Calculated properties

crystal & system & functional & remark & isotropic elastic dipole in charge state 0 (positive for lattice expansion) [eV] \\
\hline
silicon & Zn$_\text{i}$ center, at the energy minimum of the migration path & PBEsol & the same calculation in r2SCAN missed its lab check & 5.1 \\